Formula  Space group  Case  Functional  Energy of formation [eV/atom]  expt.
CrTe7S7O29(SO3)  P1  -  r2SCAN  -1.10  -
O4Sc3  Cmmm, no. 65  -  r²SCAN+rVV10  -3.59  -
Cu13Si2  Cmcm, no. 63  -  r2SCAN  -0.04  -
Ga4NbO8  C2/m, no. 12  -  r2SCAN  -2.23  -
scheelite-type praseodymium arsenate  -  -  r2SCAN  -2.56  -
potassium metaphosphate  Pnma, no. 62  -  HSE06  -2.35  KPO3 (monoclinic, P21/c): formation enthalpy -1246 kJ/mol, or -2.583 eV/atom
O3SiV  C2/c, no. 15  -  r2SCAN  -2.71  -
GaNZr3  Cmcm, no. 63  -  r²SCAN+rVV10  -1.23  -
BaO6SrZr2  Imm2, no. 44  -  r2SCAN  -3.58  -
Ag(C5H5N)(SCN)  P212121, no. 19  -  r²SCAN+D4  0.06  -
Mn2NbPd9  P4/mmm, no. 123  -  r2SCAN  -0.39  -
rutile magnesium fluoride  P42/mnm, no. 136  -  r2SCAN  -3.83  formation enthalpy -1124 kJ/mol (298 K, fluorine bomb calorimetry)
BaLa2S5Zn  I4/mcm, no. 140  -  r²SCAN+rVV10  -2.21  -
CuSr2Zn2  C2/m, no. 12  -  r²SCAN+rVV10  -0.14  -
Ge3LiTe4  Amm2, no. 38  -  r²SCAN+rVV10  -0.22  -
MoTaTi  Cm, no. 8  ISPIN = 1  r2SCAN  -0.07  -